Simulation summary

tetragonal B3N2P (space group I-4m2), at 6 GPa | PBEsol | lowest Γ-point phonon frequency excluding acoustic modes (imaginary reported as negative): 349.4 cm⁻¹
KInO2 (space group P63/mmc) | LDA | E_f: -1.88 eV per atom